Relaxed structures from a DFT study of Hf on Si's site near the interface of Hf0.5Zr0.5O2/SiO2 on Si(001)

They can include metastable forms and reference structures, such as a clean host or a free molecule. Learned potentials proposed many of the starting structures, and made any amorphous part.

A periodic cell (H8Hf35O260Si243Zr32), relaxed in HSE06:
578
Lattice="10.8885 10.8885 0 -10.8885 10.8885 0 1.0861 -0.355 38.0228" pbc="T T T"
O -2.569 8.116 0.217
O -8.038 13.617 0.165
O 2.852 13.615 0.164
O -2.57 19.003 0.222
Si -1.424 9.266 0.267
Si -6.859 14.738 0.295
Si 4.029 14.738 0.295
Si -1.426 20.155 0.272
Si 1.594 1.726 0.425
Si 2.008 7.053 0.38
Si -6.782 9.393 0.437
Si 4.106 9.391 0.436
Si 1.595 12.614 0.423
Si 2.008 17.943 0.382
Si -3.682 6.972 0.502
Si -3.684 17.859 0.505
Si -1.711 3.573 0.624
Si -3.383 12.683 0.584
Si 7.506 12.684 0.585
Si -1.712 14.462 0.625
Si 0.244 8.147 1.549
Si -8.061 10.944 1.631
Si 2.828 10.944 1.629
Si 0.243 19.036 1.553
Si 3.024 5.461 1.725
Si -2.407 10.903 1.72
Si 8.48 10.905 1.724
Si -5.219 13.669 1.667
Si 5.67 13.669 1.665
Si 3.025 16.349 1.724
Si -2.577 5.386 1.806
Si -5.253 8.192 1.751
Si 5.634 8.192 1.753
Si -2.578 16.273 1.81
Si 0.099 2.761 1.861
Si 0.1 13.649 1.858
Si -1.103 6.796 2.999
Si -9.364 9.536 3.004
Si 1.524 9.535 3.001
Si -6.62 12.269 2.986
Si 4.268 12.27 2.983
Si -1.103 17.684 3.002
Si 1.555 4.16 3.073
Si -6.549 6.803 3.13
Si 4.337 6.803 3.132
Si -3.857 9.572 3.05
Si 7.029 9.573 3.053
Si 1.556 15.048 3.07
Si -1.11 1.295 3.2
Si -3.967 4.111 3.158
Si -1.108 12.182 3.195
Si -3.968 14.997 3.164
Si -2.549 2.714 4.44
Si 0.207 5.492 4.444
Si -7.98 8.192 4.387
Si -2.487 8.165 4.372
Si 2.905 8.194 4.389
Si -5.262 10.916 4.386
Si 5.624 10.919 4.387
Si -7.965 13.631 4.382
Si -2.544 13.597 4.438
Si 2.924 13.631 4.379
Si 0.21 16.378 4.442
Si -2.487 19.056 4.373
Si -5.248 5.469 4.535
Si 5.638 5.469 4.54
Si -10.636 10.838 4.499
Si 0.252 10.837 4.496
Si -1.167 4.099 5.775
Si 4.245 4.085 5.805
Si -3.837 6.837 5.803
Si 7.051 6.84 5.804
Si 1.558 6.852 5.782
Si -6.608 9.546 5.762
Si -1.158 9.499 5.795
Si 4.276 9.55 5.762
Si -9.289 12.264 5.789
Si -3.912 12.253 5.781
Si 1.6 12.262 5.785
Si 6.969 12.261 5.782
Si -1.161 14.982 5.772
Si 4.248 14.973 5.799
Si 1.564 17.736 5.78
Si -1.159 20.389 5.796
Si 0.202 2.734 7.128
Si 2.899 5.477 7.132
Si -5.233 8.191 7.135
Si 5.653 8.199 7.132
Si -2.532 10.886 7.112
Si 8.355 10.897 7.106
Si -5.257 13.62 7.139
Si 0.208 13.618 7.129
Si 5.621 13.623 7.147
Si 2.911 16.364 7.13
Si -2.507 5.456 7.171
Si 0.196 8.165 7.171
Si -7.943 10.909 7.16
Si 2.941 10.913 7.164
Si -2.501 16.341 7.161
Si 0.201 19.049 7.163
Si -1.183 1.37 8.471
Si -3.903 4.088 8.5
Si 1.544 4.123 8.484
Si -6.601 6.814 8.49
Si -1.159 6.819 8.544
Si 4.282 6.819 8.48
Si -9.325 9.533 8.497
Si -3.868 9.545 8.498
Si 1.558 9.541 8.504
Si 7.014 9.565 8.489
Si -6.581 12.271 8.522
Si -1.178 12.252 8.469
Si 4.291 12.277 8.536
Si -3.894 14.975 8.492
Si 1.564 15.004 8.478
Si -1.15 17.698 8.533
Si 2.936 2.79 9.824
Si 5.637 5.456 9.844
Si 0.154 10.88 9.84
Si 11.048 10.876 9.822
Si -2.543 13.598 9.846
Si 0.195 5.449 9.886
Si -5.254 5.451 9.867
Si -7.944 8.185 9.857
Si -2.534 8.19 9.894
Si 2.94 8.186 9.852
Si 8.358 8.199 9.856
Si -5.2 10.908 9.862
Si 5.68 10.922 9.867
Si 8.335 13.6 9.853
Si 2.925 13.677 9.86
Si 0.222 16.332 9.867
Si 1.55 1.386 11.066
Si 1.52 12.282 11.111
Si -1.221 4.092 11.194
Si 4.296 4.117 11.246
Si -3.915 6.82 11.226
Si 1.57 6.832 11.212
Si 6.973 6.846 11.183
Si -6.542 9.537 11.196
Si 4.338 9.543 11.19
Si -1.18 14.969 11.168
Si 1.579 17.711 11.215
Si 9.694 9.549 11.255
Si -1.196 9.559 11.284
Si -3.862 12.24 11.271
Si 7.013 12.252 11.287
Si 4.3 15.002 11.28
Si 0.155 2.657 12.422
Si -7.93 10.981 12.395
Si 2.946 10.973 12.402
Si 0.128 13.55 12.498
Si -2.515 16.392 12.478
Si -2.567 5.465 12.581
Si 2.949 5.524 12.592
Si -5.222 8.185 12.638
Si 0.208 8.182 12.582
Si 5.668 8.193 12.62
Si -5.231 13.614 12.603
Si 2.949 16.413 12.62
Si 0.21 19.072 12.564
Si 8.315 10.849 12.695
Si -2.568 10.877 12.73
Si 5.667 13.626 12.661
Si 1.512 4.05 13.688
Si -9.231 9.607 13.733
Si 1.517 14.944 13.736
Si 1.642 9.62 13.757
Si -1.17 6.822 13.928
Si -6.614 12.216 13.914
Si 4.267 12.201 13.915
Si 9.767 12.215 13.917
Si -3.847 15.044 13.852
Si -1.176 17.719 13.905
Si 4.232 6.938 14.03
Si -1.175 12.248 14.043
Si 6.996 15.016 14.04
Si -6.649 6.933 14.062
Si -3.898 9.485 14.153
Si 6.989 9.475 14.153
Si 2.598 2.518 15.037
Si 0.539 0.181 15.144
Si 0.033 5.182 15.059
Si 5.894 5.73 15.15
Si 2.63 13.41 15.07
Si 0.021 16.101 15.067
Si -2.174 2.967 15.193
Si -7.623 8.796 15.222
Si 3.266 8.792 15.223
Si -5.803 10.418 15.224
Si 5.088 10.41 15.227
Si 0.546 11.093 15.194
Si -2.27 13.976 15.231
Si -5.043 5.784 15.332
Si 8.214 7.824 15.465
Si -2.649 7.857 15.47
O 1.552 1.384 15.562
O 1.559 12.301 15.608
O -1.058 4.086 15.658
O -1.098 15.038 15.683
O 7.032 6.733 15.759
O -3.825 6.776 15.769
H 0.823 5.803 16.144
H 0.789 16.754 16.148
O 2.985 3.312 16.39
O 3.111 14.186 16.412
O 5.228 5.01 16.45
O 8.184 13.082 16.531
O 0.334 10.276 16.599
H 5.368 10.843 16.625
H -5.525 10.853 16.622
O -3.06 13.505 16.593
O 0.304 21.161 16.558
O 2.499 8.669 16.698
O 2.488 19.586 16.694
O 5.122 16.334 16.751
O -1.989 18.957 16.947
O -1.973 8.121 16.952
Si 1.285 20.301 17.541
Si 1.306 9.382 17.562
Si 2.547 3.409 17.936
O 6.476 14.455 17.875
Si 5.199 4.893 18.03
O -0.855 5.951 17.998
Si 7.858 13.628 18.02
Si 2.624 14.27 17.952
O 1.109 14.893 18.018
O -0.817 16.841 18.037
O 1.031 4.001 18.069
Si 5.327 15.554 18.142
Si -1.097 7.539 18.202
O 0.344 8.271 18.233
Si -3.057 13.818 18.175
Si -1.094 18.43 18.208
O 0.33 19.191 18.227
O -1.684 3.522 18.499
O 3.772 4.306 18.537
O -1.583 14.402 18.533
O -4.337 14.84 18.534
O 2.675 12.801 18.594
O -8.214 12.853 18.622
O 3.843 15.105 18.641
Si -0.406 4.531 18.652
O -8.921 10.323 18.691
O 1.996 10.272 18.722
Si -0.301 15.428 18.659
O 5.547 6.123 18.981
O 7.462 12.443 19.014
O -3.453 12.508 19.003
O -4.927 5.567 19.328
O -1.87 7.778 19.634
Si -8.82 11.694 19.557
Si 2.09 11.659 19.56
O -1.874 18.674 19.637
O 0.567 1.3 19.935
O 0.585 12.152 19.933
O 6.68 10.124 19.995
O -4.216 10.162 20.005
O -0.174 4.762 20.225
O 0.015 15.661 20.213
Si -3.368 11.531 20.291
Si 7.54 11.478 20.294
O 9.135 11.186 20.482
O -1.773 11.255 20.484
Hf -4.508 15.971 20.542
Si -4.497 5.222 20.853
O -7.959 11.517 20.905
O 2.956 11.503 20.905
Si -0.49 1.056 21.106
O -3.049 4.586 21.142
Si -0.474 11.957 21.11
O -2.784 15.316 21.071
Si -1.664 8.021 21.231
Si -1.663 18.942 21.235
Hf -4.863 8.843 21.315
Hf 6.04 8.838 21.328
O -4.509 6.705 21.53
O 6.469 6.779 21.507
O -5.743 14.813 21.494
O 5.304 15.075 21.495
O -0.47 8.962 21.576
O -0.446 19.863 21.562
O 3.34 5.761 21.738
O 7.084 12.129 21.689
O -3.842 12.185 21.676
O 3.296 16.673 21.729
Zr -0.977 15.419 21.846
Zr -1.144 4.497 21.862
O -0.838 2.436 21.952
O 4.199 8.249 21.97
O -6.703 8.263 21.957
O -3.004 8.611 22.038
O -0.743 13.346 21.968
O -1.541 6.624 22.098
O 7.919 8.679 22.068
O -1.533 17.529 22.077
O 1.604 7.695 22.189
O 2.88 14.058 22.233
O 1.591 18.596 22.202
O 2.704 3.177 22.289
Si 3.831 4.317 22.29
Si 3.915 15.277 22.262
O 0.161 0.301 22.389
Si 3.068 7.19 22.43
O 0.139 11.171 22.39
Si 3.057 18.096 22.436
O -5.415 10.266 22.622
O 5.428 10.294 22.628
Hf -7.792 11.947 22.838
Hf 3.168 11.948 22.827
Zr 0.724 9.231 23.146
O 0.402 4.828 23.215
O 0.505 15.774 23.248
Zr 0.708 20.12 23.156
O -8.29 9.979 23.32
O 2.606 9.982 23.318
Zr -3.286 6.665 23.371
Zr -3.268 17.551 23.355
Hf -4.308 11.779 23.567
Hf 6.596 11.762 23.582
O -6.034 12.816 23.61
O 4.912 12.847 23.629
O 1.618 12.725 23.787
O -4.395 15.919 23.823
O 1.577 1.798 23.863
O 3.83 4.57 23.938
O -4.403 5.048 23.877
O 3.867 15.506 23.919
Hf -0.457 1.549 24.014
O -2.022 4.906 23.983
Hf -0.425 12.45 24.004
O -2.456 12.875 24.043
O -1.981 15.792 23.979
O 3.374 7.198 24.101
O -4.983 7.633 24.121
O 5.909 7.618 24.108
O 8.412 12.893 24.053
O 3.373 18.109 24.107
Zr -6.421 9.216 24.175
Zr 4.473 9.202 24.164
Hf 1.817 3.828 24.273
Hf 1.888 14.73 24.271
O 0.61 7.841 24.709
O 0.616 18.725 24.725
Zr -0.453 6.05 24.802
O -2.149 7.469 24.844
O -0.231 10.64 24.802
O 10.614 10.625 24.801
Zr -0.433 16.93 24.83
O -2.135 18.351 24.845
O -4.644 10.19 24.945
O 6.256 10.172 24.947
Hf 5.06 5.924 25.026
O -7.178 11.229 25.132
O 3.726 11.24 25.123
Zr -3.346 14.53 25.051
Zr 7.524 14.53 25.08
Hf 5.064 16.836 25.054
O 0.092 3.087 25.339
O 0.135 13.979 25.321
O 1.389 5.496 25.535
O -4.314 12.607 25.552
O 6.592 12.584 25.592
O 1.408 16.378 25.582
Zr -6.347 13.111 25.77
Zr 4.564 13.096 25.791
O 2.705 3.018 25.993
O 2.732 13.91 25.989
O -5.277 14.931 25.96
O 5.607 14.928 25.986
Hf 2.175 7.328 26.069
O -7.163 8.79 26.087
O 3.714 8.788 26.072
Hf 2.179 18.221 26.086
O -4.166 6.281 26.392
O 6.724 6.275 26.365
O 3.79 6.055 26.567
O -2.255 9.765 26.591
O 8.627 9.757 26.604
O 3.793 16.95 26.588
O -1.099 6.009 26.676
O -1.099 16.896 26.693
Hf 8.312 7.591 26.847
Hf -0.341 10.45 26.843
Zr -4.052 10.647 26.814
Zr 6.833 10.644 26.823
O 1.461 0.78 26.929
Hf -2.573 7.593 26.853
O 1.281 9.127 26.934
Hf 10.541 10.439 26.853
O 1.473 11.679 26.93
O 1.284 20.015 26.944
O -2.891 3.758 26.982
Zr -7.856 10.486 26.973
Zr 3.033 10.481 26.963
O -2.888 14.644 26.96
O -0.937 12.367 27.121
O 9.94 12.354 27.132
Hf 0.931 2.717 27.243
Hf 0.941 13.618 27.234
O -6.167 11.795 27.396
O 4.723 11.775 27.408
O -4.354 8.815 27.63
O 6.525 8.805 27.631
Zr -4.379 15.821 27.935
Zr -4.378 4.931 27.96
O 1.928 6.894 28.115
O -0.914 7.927 28.115
O 1.938 17.793 28.136
O -0.914 18.818 28.117
O -3.609 12.042 28.229
O -0.499 3.926 28.281
O 7.279 12.032 28.251
O -0.496 14.819 28.279
O 2.241 3.781 28.412
O 2.249 14.67 28.413
Hf -2.008 13.404 28.451
Hf 8.877 13.398 28.464
O 4.924 14.548 28.509
O -5.968 14.554 28.485
Zr 3.369 5.48 28.56
O -2.858 6.182 28.621
Zr 3.369 16.372 28.574
O -2.868 17.073 28.612
Hf -0.928 5.869 28.832
Hf -0.936 16.76 28.839
O -5.666 6.407 28.931
O 5.218 6.404 28.915
O 2.782 9.714 28.948
O -0.26 10.337 28.935
O 10.624 10.337 28.943
O -8.112 9.724 28.962
Zr 0.835 8.519 29.053
Zr 0.833 19.408 29.064
Zr -5.276 12.785 29.257
Zr 5.614 12.776 29.277
O 0.923 1.871 29.439
O 0.924 12.762 29.441
Hf -5.102 8.34 29.465
Hf 5.784 8.332 29.466
O -3.589 14.36 29.474
O 7.302 14.356 29.489
O -5.472 10.474 29.7
O 5.414 10.467 29.713
O -7.141 12.403 29.964
O 3.745 12.394 29.971
O 0.197 6.937 30.197
O 0.189 17.825 30.204
Hf 2.363 2.967 30.29
O -1.631 12.766 30.338
Hf 2.365 13.853 30.293
O 9.262 12.766 30.351
O 2.931 5.094 30.454
O -3.498 8.225 30.462
O 7.388 8.218 30.465
O 2.928 15.982 30.463
Hf -7.261 10.374 30.594
Hf 3.618 10.363 30.591
Zr 0.001 11.381 30.657
Zr 10.89 11.379 30.664
O -1.336 4.668 30.836
O -1.337 15.555 30.836
O -6.453 8.489 30.98
O 4.428 8.479 30.977
O 0.909 9.365 30.968
O 0.898 20.252 30.978
O -5.04 13.407 31.327
O 5.849 13.401 31.338
Zr -2.966 14.142 31.481
Zr 7.926 14.142 31.491
O 1.978 0.862 31.681
O 1.064 3.699 31.732
O 1.976 11.748 31.683
O 1.063 14.585 31.733
Si -3.159 8.425 32.024
Si 7.726 8.423 32.027
Si -0.299 4.509 32.051
Si -0.3 15.395 32.052
O 3.505 3.376 32.158
O -3.798 4.949 32.178
Hf 0.288 7.87 32.224
O 3.504 14.263 32.162
O -3.798 15.837 32.177
Hf 0.283 18.756 32.231
O 2.414 7.219 32.343
O -1.699 7.868 32.278
O 2.412 18.106 32.343
O -1.704 18.752 32.286
O -3.406 9.97 32.402
O 7.482 9.969 32.402
O -0.998 11.014 32.371
O 9.891 11.012 32.379
Zr 2.526 5.19 32.552
Si -6.051 13.493 32.602
Si 4.836 13.491 32.61
Zr 2.523 16.077 32.557
O 0.354 5.823 32.707
O -3.071 12.611 32.715
O 7.819 12.61 32.723
O 0.353 16.708 32.71
O -7.66 9.849 32.775
O 3.231 9.848 32.773
O -4.357 7.612 32.853
O 6.527 7.612 32.856
O 4.757 5.97 33.05
Hf -6.814 7.965 33.037
Hf 4.078 7.964 33.037
Si 8.42 11.15 33.02
Si -2.468 11.152 33.015
O -6.611 12.01 32.979
O 4.275 12.011 32.991
Si -8.123 11.371 33.073
Si 2.765 11.369 33.074
O 4.758 16.861 33.052
O -1.093 3.602 33.172
Si -4.486 5.964 33.193
Si 6.402 5.962 33.193
O -1.094 14.489 33.172
O -5.452 14.208 33.94
O 5.436 14.21 33.944
O 0.311 8.721 34.018
O 0.308 19.61 34.023
O 1.941 0.789 34.392
O 1.939 11.675 34.393
O 2.455 5.238 34.508
O 2.454 16.128 34.512
O -3.679 5.855 34.604
O -2.622 10.973 34.637
O 8.263 10.969 34.641
O -3.679 16.742 34.605
Si -0.884 3.444 34.828
Si -0.884 14.333 34.828
O 3.436 7.649 34.901
O 3.433 18.539 34.902
O 0.638 2.886 35.178
O 0.637 13.773 35.179
O -1.608 7.465 35.342
O 8.814 13.398 35.349
O -1.61 18.354 35.347
O 3.496 2.536 35.428
O -1.241 4.912 35.389
O -2.076 13.401 35.35
O 3.495 13.424 35.43
O -1.241 15.801 35.388
Si 1.97 1.949 35.534
Si 2.467 6.491 35.529
Si -0.119 8.149 35.452
Si 1.969 12.836 35.534
Si -5.769 13.689 35.467
Si 5.118 13.689 35.47
Si 2.466 17.382 35.532
Si -0.121 19.038 35.458
Si -2.385 6.066 35.572
O -4.674 12.474 35.611
O 6.214 12.476 35.614
Si -2.386 16.953 35.574
Si -3.064 12.146 35.653
Si 7.824 12.145 35.655
O 0.96 7.008 35.824
O 0.959 17.898 35.83
O -0.078 9.229 36.696
O -5.45 14.689 36.716
O 5.438 14.691 36.717
O -0.08 20.118 36.702
O 1.883 1.255 36.995
O 2.891 5.92 36.99
O 1.882 12.141 36.995
O 2.891 16.81 36.993
O -3.012 6.007 37.068
O -3.012 16.893 37.07
H -5.051 9.612 37.249
H 5.839 9.61 37.248
O -2.73 11.693 37.156
O 8.16 11.693 37.158
H -0.146 3.637 37.316
H -0.149 14.53 37.316
O -6.784 7.911 37.99
O 4.106 7.909 37.988
